[PBEsol+D3(BJ)] CdI2 [P42/nmc]: average electron effective mass = 0.21 m0